Formula & Space group & Theory & G₀W₀ ionisation potential (IP) [eV] & Electron affinity from one-shot GW [eV] \\
\hline
cadmium diarsenide(100) & I4$_1$22, No. 98 & band alignment in G0W0 (on r2SCAN's bands) & 5.91 & 4.97 \\